DFT results

| crystal | system | method | remark | result |
|---|---|---|---|---|
| a-SiO2 (4.1 OH/nm²) | C atom (in C12H34N4Zr; bonded to 3 H and C; 5.1 Å above the adsorbate-free surface's top heavy atom) of reacted Zr(NEtMe)4 (turned into C12H34N4Zr (with H2 from the slab, on O)), 0.69 nm⁻² coverage | r²SCAN+rVV10 | one small patch, and a learned potential made the glass; the surface is metastable, as it has a lower form; other products may be lower | bond length C-H 1.09 Å; bond length C-C 1.52 Å |
| chlorine-passivated Si(111) surface with one Cl per outermost Si atom | C atom (in CH3; bonded to 3 H, and to Si of the surface) of reacted InMe3 (split into C2H6ClIn (with Cl from the slab, with no bond to the surface) and CH3 (on Si)), 0.87 nm⁻² coverage | r²SCAN+rVV10 | other products may be lower | bond length C-H 1.09 Å; bond length C-Si (to the surface) 1.88 Å; height above the adsorbate-free surface's top heavy atom -0.1 Å |